r2SCAN predicts that a substitutional Sc impurity at the Zn site (site 1 of 8) in trigonal ZnS (zinc sulphide) in P3m1, no. 156 (1 in 24) has a cell length a of 3.825 Å, a c-axis lattice parameter of 25.05 Å, a mean distance between the dopant and its 4 nearest neighbours of 2.483 Å and a ΔV/V (per-atom volumes) of 1.373 %.